Simulation summary

Calculations on the Σ57 (227)[1-10] symmetric tilt grain boundary in fcc Cu with DFT (r2SCAN) (remark: this method missed its lab check; a lower structure may exist) yield a grain boundary energy of 0.643 J/m² and an excess volume per area of 0.19 Å.
Calculations on the (1̄11) twin boundary in m-HfO₂ with DFT (r2SCAN) (remark: not checked against measurements) yield a grain boundary energy of 0.937 J/m² and an excess volume per area of -0.03 Å.
Calculations on the Σ49 (9-14)[11-2] symmetric tilt grain boundary in bcc Nb with DFT (r2SCAN) (remark: this method missed its lab check; a lower structure may exist) yield a grain boundary energy of 1.337 J/m² and an excess volume per area of 0.21 Å.
Calculations on the Σ21 (4-21)[11-2] symmetric tilt grain boundary in fcc Rh with RPBE (remark: the same calculation in r2SCAN missed its lab check) yield a grain boundary energy of 1.316 J/m².
With DFT (r2SCAN), we obtain for the Σ3 (110) twist grain boundary in fcc Ir (remark: this method missed its lab check) a grain boundary energy of 1.290 J/m² and an excess volume per area of 0.36 Å.
Calculations on the Σ13 (320)[001] symmetric tilt grain boundary in rock-salt TaC with RPBE (remark: not checked against measurements) yield a grain boundary energy of 1.973 J/m².
With DFT (r2SCAN), we obtain for the Σ21 (4-21)[11-2] symmetric tilt grain boundary in bcc Ta (remark: this method missed its lab check) a grain boundary energy of 1.477 J/m² and an excess volume per area of 0.23 Å.
Calculations on the asymmetric 48.2° grain boundary (5 -7 1)/(-1 -1 1) (Σ15) in L12 Al3Lu with DFT (r2SCAN) (remark: not checked against measurements) yield a grain boundary energy of 0.96 J/m².
With DFT (PBEsol), we obtain for the asymmetric 40.5° grain boundary (5 -14 3)/(-5 -13 6) (Σ23) in bcc W (remark: not checked against measurements) a grain boundary energy of 2.62 J/m².
Calculations on the Σ19 (116)[1-10] symmetric tilt grain boundary in bcc Fe with RPBE (remark: the same calculation in r2SCAN missed its lab check) yield a grain boundary energy of 1.447 J/m².
With RPBE, we obtain for the (101)[010] symmetric tilt GB in C11b-structured WSi₂ (remark: not checked against measurements) a grain boundary energy of 0.669 J/m².
Calculations on the Σ3 (55-4)/(-1-18)[1-10] asymmetric tilt grain boundary in fcc Al with RPBE (remark: the same calculation in r2SCAN missed its lab check) yield a grain boundary energy of 0.373 J/m².